{"compound": "hexagonal YNi3Ga2", "space_group": "P6/mmm", "system": "r2SCAN structure", "method": "r²SCAN", "ρ₀λ product along a (constant mean free path approximation) [×10⁻¹⁶ Ω m²]": 40.5, "resistivity–mean free path product for transport along c, constant-λ approximation [×10⁻¹⁶ Ω m²]": 6.63, "resistivity scaling figure of merit ρλ (constant-λ approximation, from orientation-averaged σ) [×10⁻¹⁶ Ω m²]": 15.0}
{"compound": "hexagonal KAu4In6", "space_group": "P-6m2", "system": "r2SCAN structure", "method": "LAK", "ρ₀λ product along a (constant mean free path approximation) [×10⁻¹⁶ Ω m²]": 21.8, "resistivity–mean free path product for transport along c, constant-λ approximation [×10⁻¹⁶ Ω m²]": 13.7, "resistivity scaling figure of merit ρλ (constant-λ approximation, from orientation-averaged σ) [×10⁻¹⁶ Ω m²]": 18.2}
{"compound": "AlB2-type hafnium diboride", "system": "r2SCAN structure", "method": "r²SCAN", "ρ₀λ product along a (constant mean free path approximation) [×10⁻¹⁶ Ω m²]": 21.1, "resistivity–mean free path product for transport along c, constant-λ approximation [×10⁻¹⁶ Ω m²]": 23.3, "resistivity scaling figure of merit ρλ (constant-λ approximation, from orientation-averaged σ) [×10⁻¹⁶ Ω m²]": 21.8}
{"compound": "hexagonal LaPdSb", "space_group": "P6_3/mmc", "system": "r2SCAN structure", "method": "LAK", "remark": "without dispersion, so weakly bound layers or chains may lie too far apart", "ρ₀λ product along a (constant mean free path approximation) [×10⁻¹⁶ Ω m²]": 103, "resistivity–mean free path product for transport along c, constant-λ approximation [×10⁻¹⁶ Ω m²]": 383, "resistivity scaling figure of merit ρλ (constant-λ approximation, from orientation-averaged σ) [×10⁻¹⁶ Ω m²]": 136}
{"compound": "Mg2TiIr5B2", "space_group": "P4/mbm", "system": "r2SCAN structure", "method": "LAK", "ρ₀λ product along a (constant mean free path approximation) [×10⁻¹⁶ Ω m²]": 30.2, "resistivity–mean free path product for transport along c, constant-λ approximation [×10⁻¹⁶ Ω m²]": 14.1, "resistivity scaling figure of merit ρλ (constant-λ approximation, from orientation-averaged σ) [×10⁻¹⁶ Ω m²]": 21.9}
{"compound": "PtHg2", "space_group": "P4/mmm", "system": "r2SCAN structure", "method": "LAK", "remark": "the lattice has imaginary phonons at 295 K in one or more functionals", "ρ₀λ product along a (constant mean free path approximation) [×10⁻¹⁶ Ω m²]": 12.4, "resistivity–mean free path product for transport along c, constant-λ approximation [×10⁻¹⁶ Ω m²]": 15.6, "resistivity scaling figure of merit ρλ (constant-λ approximation, from orientation-averaged σ) [×10⁻¹⁶ Ω m²]": 13.4}
{"compound": "CdPd3O4", "space_group": "Pm-3n", "system": "r2SCAN structure", "method": "LAK", "remark": "it has a gap, or nearly one, in some functional, so may be no metal", "ρ₀λ product (constant mean free path approximation) [×10⁻¹⁶ Ω m²]": 126}
{"compound": "Nb4V2Si5", "space_group": "Ibam", "system": "r2SCAN structure, axes c < a < b", "method": "LAK", "ρ₀λ product along a (constant mean free path approximation) [×10⁻¹⁶ Ω m²]": 18.5, "ρ₀λ product along b (constant mean free path approximation) [×10⁻¹⁶ Ω m²]": 30.7, "resistivity–mean free path product for transport along c, constant-λ approximation [×10⁻¹⁶ Ω m²]": 15.7, "resistivity scaling figure of merit ρλ (constant-λ approximation, from orientation-averaged σ) [×10⁻¹⁶ Ω m²]": 19.9}